Computed values

InBNSb in P3m1
functional: PBE
remark: doubtful
mean Fermi velocity: 3.800 10⁵ m/s

stannite-type copper manganese tin sulfide, +1% equibiaxial strain in (110)
functional: PBEsol
volume: 19.8 Å³ per atom

Mg4ZrN4 in P-43m
functional: PBE
formation energy: -0.64 eV per atom

Ag3CuNi2Sn2 in P-4m2, +1.6% equibiaxial strain in (001)
functional: PBEsol
strain normal to the (001) plane: -2.988 %

Si2GeO6 in C222, +1% equibiaxial strain in (001)
functional: PBEsol
electron effective mass: 0.53 electron masses

FeV2P2O10 in P2_1/c
functional: PBE+U
lattice constant a: 6.449 Å
lattice constant b: 7.478 Å
lattice constant c: 7.434 Å
β of the conventional cell: 90.20 °

Zr2Ir in I4/mcm, -0.5% equibiaxial strain in (001)
functional: r²SCAN
lattice constant a: 6.471 Å
lattice constant c: 5.808 Å
density: 10.23 g/cm³
mean distance to the nearest neighbour: 2.798 Å
shortest distance from Zr to its first shell of neighbours: 2.798 Å
longest distance from Zr to its first shell of neighbours: 3.673 Å
observed: unstrained Zr2Ir (C16, I4/mcm): a = 6.51, c = 5.62 Å

La2FeAlO6 in Fm-3m, pressure: 7.5 GPa
functional: r2SCAN+rVV10
magnetic moment: 0.50 μB per atom